Calculated properties

Calculations on a single Zr adatom on θ-TaN(0001), with a full layer of NH in the places of the next N with rev-vdW-DF2 (remark: the same calculation in r2SCAN+rVV10 missed its lab check on metal adatoms; it has partly or wholly broken a bond of the surface; an idealized termination) yield an adatom adsorption energy, E<sub>ads</sub> = E(slab+atom) − E(slab) − E(atom) of -7.615 eV.
With PBEsol, we obtain for a single Co adatom on Cu(111) with Zn in a quarter of its top layer (remark: the same calculation in r2SCAN+rVV10 missed its lab check on metal adatoms; the added element's arrangement is assumed) an adatom adsorption energy, E<sub>ads</sub> = E(slab+atom) − E(slab) − E(atom) of -3.379 eV.
Calculations on a single Os adatom on bare TiN(100) with r²SCAN+rVV10 (remark: this method missed its lab check on metal adatoms; the program warned about an electronic state) yield an adatom adsorption energy, E<sub>ads</sub> = E(slab+atom) − E(slab) − E(atom) of -4.360 eV.
Calculations on a single Cu adatom on Al(111) with Ga in a quarter of its top layer with RPBE (remark: the same calculation in r2SCAN+rVV10 missed its lab check on metal adatoms; the adatom is metastable, as it's lower once it enters or rearranges the surface; the added element's arrangement is assumed) yield an adatom adsorption energy, E<sub>ads</sub> = E(slab+atom) − E(slab) − E(atom) of -2.458 eV.
With PBEsol, we obtain for a single Ga adatom on 4H-SiC(0001), with one H on each top Si atom (remark: the same calculation in r2SCAN+rVV10 missed its lab check on metal adatoms) an adatom adsorption energy, E<sub>ads</sub> = E(slab+atom) − E(slab) − E(atom) of -0.564 eV.
With PBEsol, we obtain for a single Co adatom on Pt(111) under 1.5% of biaxial compression (remark: the same calculation in r2SCAN+rVV10 missed its lab check on metal adatoms) an adatom adsorption energy, E<sub>ads</sub> = E(slab+atom) − E(slab) − E(atom) of -4.387 eV.